Compound & System & Theory & Result \\
\hline
Si(111) surface covered with adsorbed bromine & reaction H(g) + Br* → HBr(g) (abstraction by a radical) at a surface Si atom, in-plane supercell area 1.15 nm² & r2SCAN+rVV10 & zero-point correction to E_ads before reaction 0.13 eV; change in the reaction energy on including ZPE, for separated reactants going to separated products 0.13 eV \\
α-quartz SiO2(0001) with 9.7 geminal silanols per nm² & etch step (*O)SiF3 + PF5(g) → *OPF4 + SiF4(g) (PF5 breaking the last Si-O back bond; once the site has reacted with 1 HF), 1.44 nm² cell & r2SCAN+rVV10 & ΔZPE for reactant adsorption 0.03 eV \\
clean (-111) facet of monoclinic HfO₂ & reaction SiMe2(NMe2)2 → SiMe2(NMe2)* + NMe2* (dissociative adsorption), in-plane supercell area 1.31 nm² & r2SCAN+rVV10 & zero-point correction to E_ads before reaction -0.01 eV; ΔZPE of reaction (separated reactants → product) -0.01 eV \\
bare hexagonal La2O3(0001) & reaction Hf(NMe2)4 → Hf(NMe2)3* + NMe2* (dissociative adsorption), 1.20 nm² cell & r2SCAN+rVV10 & zero-point correction to E_ads before reaction 0.00 eV; ΔZPE of reaction (separated reactants → product) 0.00 eV \\